With HSE06, we obtain for Co8Rh15TiS32 (R3m) a theoretical band gap of 0.00 eV.
Calculations on HgGa4Sb4Te (R3m) with HSE06+D3 yield a volume of 28.7 Å³/atom.
Calculations on HfTi2C2 (R-3m) with PBEsol yield a net magnetic moment of 0.00 μB/atom.
Calculations on a (10-14) slab of CaNbN2 (R-3m) with r2SCAN (remark: on (10−14), N next to Ca, H to Ca and N) yield a barrier to splitting adsorbed NH3 in r2SCAN of 0.45 eV and a transition-state energy for splitting NH3 in r2SCAN of -0.161 eV.